r²SCAN run on Ca2AgGa12 (space group P4/nbm) finished: Vzz(Ca) = -0.25 ×10²¹ V/m², η of the EFG at Ca = 0.22, Ca quadrupolar coupling magnitude = 0.250 MHz, highest Ca NQR frequency = 0.053 MHz
r²SCAN+rVV10 run on orthorhombic AgO2F (space group Cmcm, #63) finished: elastic tensor component C44 = 8.6 GPa, elastic tensor component C55 = 4.8 GPa, elastic tensor component C66 = 3.9 GPa